Simulation summary

free-standing (001) slab of polar orthorhombic (Pca21) ZrO2 with 6 cation layers, polar c axis, 1×2 cell, 2 OH⁻ on the P+ face and 2 H⁺ on the P− face, 1 Zn_Zr + 1 V_O per 53 Å² cell, Zn in the outermost cation layer of the P+ face; LDA on r2SCAN+rVV10 geometries (remark: the same calculation in r2SCAN+rVV10 missed its lab check; the doped film is only metastable; the doped film is only metastable with the dopants in the middle; includes a rearrangement of a face with the dopants in the middle); segregation energy from the film's middle (negative if favorable): -0.351 eV per Zn